Calculations on a neutral Te vacancy in Pb5S2SeTe2 (space group C2/m) (30-atom cell) with M06-2X (remark: doubtful) yield a calculated widest gap near the Fermi level of 2.425 eV.
With r²SCAN+D3(BJ), we obtain for a neutral cesium monovacancy (V<sub>Cs</sub>) in Dion–Jacobson Nb<sub>2</sub>BiCsO<sub>7</sub> (supercell size: 44 atoms, reference: pure elements) a defect formation energy of 5.7 eV.